Calculated properties

crystal; system; theory; remark; log₁₀ of the net reaction rate per surface site (s⁻¹) at 150 °C, side reactions ignored; log₁₀ of the net reaction rate per surface site (s⁻¹) at 250 °C, side reactions ignored; log₁₀ of the net reaction rate per surface site (s⁻¹) at 350 °C, side reactions ignored
OH-terminated amorphous SiO2 (4.1 OH nm⁻²); "reaction [C2H3O2]* + Hf(MeCp)2Me(OMe) → Me* + [C2H3O2]Hf(MeCp)2(OMe) (Hf(MeCp)2Me(OMe) = methoxo(methyl)bis(methylcyclopentadienyl)hafnium) at a full inhibitor layer of acetic acid (bound by AcOH + OH* → C2H3O2* + H2O; 3.4 per nm²), in-plane cell area 1.45 nm², pressure of the gas 10 Pa"; transition-state theory on optB88-vdW//r2SCAN+rVV10; "not checked against measurements; an unconfirmed saddle; one patch of a glass that a learned potential made; the separated products may be too high; the slab has a lower form; with estimated vibrations"; -13.6; -11.7; -10.3